Computed values

[LAK on r2SCAN geometries] a-InGaZnO4, O atom (bonded to 2 In and 2 Ga at 1.87 to 2.38 Å), quenched structure 3, no defects (remark: such values missed their lab check; a learned potential made the glass): ¹⁷O C_Q = -1.63 MHz
[RPBE//rev-vdW-DF2] MoCl5 adsorbed on the Mo(110) surface precovered with 23.2 × 10^14 B atoms/cm², 1.12 nm² surface supercell (remark: the same calculation in rev-vdW-DF2 missed its lab check on clean surfaces): ΔE_ads (negative for stable adsorption) = -0.32 eV
[transition-state theory with Eckart tunneling on CCSD(T)//ωB97X-D3(BJ)] gas-phase addition of SiH4 to MoO2Cl2 to form MoO(SiH3)(OH)Cl2 (remark: not checked against measurements; may be far slower at low pressure; its basis overbinds saddles with such heavy atoms, so the barrier is probably too low): log₁₀[k_∞(100 °C)/(cm³ molec⁻¹ s⁻¹)] = -37.6, log₁₀[k_∞(200 °C)/(cm³ molec⁻¹ s⁻¹)] = -32.5, log₁₀[k_∞(300 °C)/(cm³ molec⁻¹ s⁻¹)] = -29.1, log₁₀[k_∞(400 °C)/(cm³ molec⁻¹ s⁻¹)] = -26.7
[r2SCAN+rVV10] otherwise clean Si(001)-2×1, with its top three layers of Ge, reaction H* + H* → H2(g) (recombinative desorption) at neighbouring atoms of two dimers in one row (Ge-H and Ge-H), surface cell area 2.36 nm² (remark: not checked against measurements; a state with two lone dangling bonds may have a lower, spin-polarized form; includes a rearrangement after desorption): product desorption energy = -0.21 eV
[DFT-PBEsol] rutile TiO2 with 2 Y for Ti and 1 W for Ti in 8 formula units, lowest arrangement found, stress-free, space group Imm2 (remark: not checked against measurements): lowest zone-center optical phonon frequency of the 24-atom cell without LO-TO splitting = 46 1/cm, maximum zone-center optical frequency ω_max for the 24-atom cell excluding LO-TO splitting = 908 1/cm
[optB88-vdW//rev-vdW-DF2] cyclo-CH2CH2CH2CHCH adsorbed on Ru(0001) (remark: the same calculation in rev-vdW-DF2 missed its lab check on binding energies): adsorption free energy in the harmonic approximation at 200 °C and 10 Pa = -0.11 eV, adsorption free energy in the harmonic approximation at 300 °C and 10 Pa = 0.17 eV, adsorption free energy in the harmonic approximation at 400 °C and 10 Pa = 0.44 eV
[a collision-limit estimate on r2SCAN-D4//PBE0-D3(BJ)] gas-phase reaction InHMe2 → InMe2 + H (remark: not checked against measurements): upper-limit estimate of log10(k_∞ / s⁻¹) at T = 200 °C = -14.8, upper-limit estimate of log10(k_∞ / s⁻¹) at T = 300 °C = -9.3, upper-limit estimate of log10(k_∞ / s⁻¹) at T = 400 °C = -5.4
[rev-vdW-DF2] reaction of an adsorbed fluorine atom with NH3* to produce surface-bound NH2 and HF species on the Si-terminated C49-TiSi2(021) facet (unit cell with a < c < b) (remark: not checked against measurements): reaction energy E_rxn, non-interacting separate adsorbates = 0.46 eV
[ωB97M-V//r2SCAN+rVV10] WCl6 on α-cristobalite SiO2(101) with 4.9 single silanols per nm², undissociated, 0.61 molecules/nm² (remark: the same calculation in r2SCAN+rVV10 missed its lab check): binding energy to the surface (negative if bound) = -0.53 eV
[DFT (LDA)] HfO2:Er (Pca2₁, 6.25% cation-site substitution, 1.56% of O sites vacant for charge balance), one Hf30Er2O63 quasi-random supercell as a single-domain (001) film, equibiaxial strain of -2%, Voigt axes set with 1 on the long axis and 3 on the polarization vector counted from the fluorite structure (remark: not checked against measurements): elastic stiffness C11 = 462 GPa, elastic stiffness C22 = 408 GPa, elastic stiffness C33 = 429 GPa, elastic stiffness C23 = 157 GPa, elastic stiffness C13 = 159 GPa, elastic stiffness C12 = 213 GPa
[scalar-relativistic r2SCAN] an isolated pair of neutral Ca and Mo atoms, lowest electronic state found, classical scattering by the repulsive part of the potential, by centre-of-mass energy (remark: not checked against measurements): σ_MT(E = 100 eV) = 3.96 Å², σ_MT(E = 300 eV) = 2.44 Å², σ_MT(E = 1000 eV) = 1.30 Å², σ_MT(E = 3000 eV) = 0.637 Å²
[DD-PBE0 on HSE06 geometries] silicon, Fe interstitial next to a substitutional Zn dopant, charge 0, spin 2, about Cs symmetry, nucleus: Si with 4 Si at 2.34 to 2.36 Å, 4.81 Å from the atom with the most spin, mean of 2 alike (remark: the isotropic part lacks core polarization): Si-29 contact hyperfine constant = -6.28 MHz, ²⁹Si dipolar hyperfine coupling T (A∥ = a_iso + 2T) = -1.55 MHz